Computed values

| compound | space group | case | method | remark | C_Q(⁶⁹Ga) [MHz] | quadrupole asymmetry parameter |
|---|---|---|---|---|---|---|
| wurtzite GaN | P63mc | Mn on Ga's site, charge 0, spin 2, about C3v symmetry, nucleus: Ga with 4 N at 1.93 to 1.96 Å, 3.19 Å from the atom with the most spin, mean of 6 alike | HSE06 hybrid DFT | the sign means little, as η is near 1 | 4.47 | 0.96 |